First-principles data

[r²SCAN+rVV10] a-C:H (33 at.% H, ρ = 2.518 g/cm³) (remark: a learned potential made the glass; the glass is under strong stress): pressure = 19.3 GPa
[r²SCAN+rVV10] amorphous Zn62Ga38 oxide (remark: a learned potential made the glass): harmonic heat capacity (100 K) = 0.229 J/(g K), harmonic heat capacity (150 K) = 0.325 J/(g K), harmonic heat capacity (200 K) = 0.399 J/(g K), harmonic heat capacity (250 K) = 0.454 J/(g K), harmonic heat capacity (300 K) = 0.494 J/(g K), harmonic heat capacity (400 K) = 0.545 J/(g K)
[r2SCAN] CoTa metallic glass (atomic ratio Co:Ta = 50:50) (remark: a learned potential made the glass; this method failed its lab check): vibrational thermal conductivity at 300 K = 0.52 W/(m K)
[r²SCAN+rVV10] amorphous tantalum aluminum niobium oxide (Al/(Ta+Al+Nb) = 0.31, Nb/(Ta+Al+Nb) = 0.18) (remark: a learned potential made the glass): mean Born charge (Al) = 3.25 e, mean Born charge (Nb) = 5.64 e, mean Born charge (O) = -2.27 e, mean Born charge (Ta) = 5.81 e
[r2SCAN] a-ZrAlO (atomic ratio Zr:Al:O = 18.2:18.2:63.6), In replacing Al, average over sites (remark: the same calculation in HSE06 failed its lab check; a learned potential made the glass): transition level above valence band (+1/0) = 0.13 eV, transition level above valence band (0/-1) = 3.92 eV, transition level above valence band (-1/-2) = 3.09 eV, transition level above valence band (0/-2) = 3.51 eV
[HSE06] a-ZnSnO (atomic ratio Zn:Sn:O = 20:20:60), interstitial O, average over sites (remark: this method missed its lab check; a learned potential made the glass; often inside a band): vertical level above valence band (charge +1 to 0) = 3.04 eV, vertical level below conduction band (charge +1 to 0) = -0.54 eV, vertical level above valence band (charge -1 to -2) = 3.03 eV, vertical level below conduction band (charge -1 to -2) = -0.52 eV
[r²SCAN+rVV10] a-SiBON (26.1 at.% Si, 13.4 at.% B, 36.9 at.% O and 23.6 at.% N) (remark: a learned potential made the glass; the cells have voids): electronic dielectric constant = 2.79, static dielectric constant = 5.06
[r²SCAN+rVV10] amorphous Zn41Ga32In27 oxide (remark: a learned potential made the glass; this method failed its lab check; its conductivities tend to be low): Allen-Feldman thermal conductivity (100 K) = 0.459 W/(m K), Allen-Feldman thermal conductivity (150 K) = 0.589 W/(m K), Allen-Feldman thermal conductivity (200 K) = 0.675 W/(m K), Allen-Feldman thermal conductivity (250 K) = 0.732 W/(m K), Allen-Feldman thermal conductivity (400 K) = 0.819 W/(m K), Allen-Feldman thermal conductivity (500 K) = 0.845 W/(m K)
[a learned potential] a-GeS (atomic ratio Ge:S = 20:80): density = 2.258 g/cm³, number density = 33.854 atoms/nm³, mean coordination = 2.404
[r²SCAN+rVV10] amorphous tantalum tungsten oxide (W/(Ta+W) = 0.15) (remark: a learned potential made the glass): mean Born charge (O) = -2.45 e, mean Born charge (Ta) = 6.36 e, mean Born charge (W) = 5.87 e
[r²SCAN+rVV10] amorphous silicon titanium germanium oxide (Si0.42Ti0.32Ge0.26O2) (remark: a learned potential made the glass; this method failed its lab check; its conductivities tend to be low): Allen-Feldman thermal conductivity (600 K) = 0.938 W/(m K)
[r²SCAN+rVV10] amorphous As25Se60Te15 (remark: a learned potential made the glass; its conductivities tend to be high): Cahill-Pohl minimum thermal conductivity at 300 K = 0.25 W/(m K), Cahill-Pohl minimum thermal conductivity at high temperature = 0.25 W/(m K), longitudinal speed of sound = 2.16 km/s, transverse speed of sound = 1.12 km/s
[r²SCAN+rVV10] amorphous tantalum zinc titanium germanium oxide (Zn/(Ta+Zn+Ti+Ge) = 0.19, Ti/(Ta+Zn+Ti+Ge) = 0.17, Ge/(Ta+Zn+Ti+Ge) = 0.12) (remark: a learned potential made the glass): harmonic heat capacity (500 K) = 0.430 J/(g K), harmonic heat capacity (600 K) = 0.446 J/(g K)
[r²SCAN+rVV10] amorphous tantalum barium titanium niobium oxide (Ba/(Ta+Ba+Ti+Nb) = 0.19, Ti/(Ta+Ba+Ti+Nb) = 0.17, Nb/(Ta+Ba+Ti+Nb) = 0.12) (remark: a learned potential made the glass; this method failed its lab check; its conductivities tend to be low): Allen-Feldman thermal conductivity at 300 K = 0.626 W/(m K), thermal diffusivity at 300 K = 0.292 mm²/s
[HSE06] a-SiNO (atomic ratio Si:N:O = 40:40:20), Ni replacing Si, average over sites (remark: this method failed its lab check in oxides; a learned potential made the glass; only 1 of 6 sites gave a value): effective correlation energy U (charge -1) = 0.72 eV
[r²SCAN+rVV10] a-SiC (atomic ratio Si:C = 77:23, ρ = 2.157 g/cm³) (remark: a learned potential made the glass): Young's modulus = 109.587 GPa, mean bond length = 2.187 Å, formation energy = 0.346 eV/atom, pressure = -5.382 GPa